At the PBEsol on HSE06 geometries level, substitutional Nb on the Si site (Nb_Si) in 4H-silicon carbide (4H polytype, silicon k site, 0 charge state, spin-1/2, approximate point group C1) (remark: not fully relaxed) shows a total net spin on carbon atoms of 0.20 electrons, a total net spin on niobium atoms of 0.58 electrons and a total net spin on silicon atoms of 0.22 electrons. According to r2SCAN on HSE06 geometries, a C–Nb defect pair (C_O–Nb_Hf) in monoclinic hafnium oxide (space group P2_1/c, monoclinic) (net charge +2, electron spin 1/2, host O site with 3 bonds to Hf averaging 2.08 Å, symmetry close to C1) has a total net spin on carbon atoms of 0.64 electrons, a total net spin on hafnium atoms of 0.03 electrons, a total net spin on niobium atoms of 0.08 electrons and a total net spin on oxygen atoms of 0.26 electrons. According to PBEsol on HSE06 geometries, a C–W defect pair (C_O–W_Hf) in ordered Hf0.5Zr0.5O2 (space group Pc, monoclinic) (spin-1/2 center of approximate C1 symmetry in the -1 charge state, on the O site bonded to 1 Hf and 2 Zr (mean bond length 2.11 Å), polar o-phase, Hf and Zr ordered on alternate (001) planes) has a total net spin on carbon atoms of -0.03 electrons, a total net spin on hafnium atoms of 0.02 electrons, a total net spin on oxygen atoms of 0.24 electrons, a total net spin on tungsten atoms of 0.70 electrons and a total net spin on zirconium atoms of 0.08 electrons. At the DD-PBE0 on HSE06 geometries level, a C–vacancy defect pair (C_O–V_O) in monoclinic gallium oxide (q = -1, S = 1/2, at the O site with 3 Ga neighbors (avg. 1.91 Å) and the O site with 4 Ga neighbors (avg. 2.01 Å), approximately Cs symmetry) (remark: this charge is never the stable one) shows a total net spin on carbon atoms of 0.05 electrons, a total net spin on gallium atoms of 0.63 electrons and a total net spin on oxygen atoms of 0.32 electrons. At the PBEsol on HSE06 geometries level, Se at a substitutional site (Se_C) in diamond (carbon) (charge state -1, total spin 1/2, point group approx. Cs) (remark: this charge is never the stable one; probably depends on the cell's size) shows a total net spin on carbon atoms of 0.83 electrons and a total net spin on selenium atoms of 0.17 electrons.